Simulation summary

r2SCAN meta-GGA predicts that ScMoO2 [P-1] has a volume of 12.4 Å³/atom.
r²SCAN+U gives SrLaMnRhO6 [R3] a volume of 11.8 Å³/atom.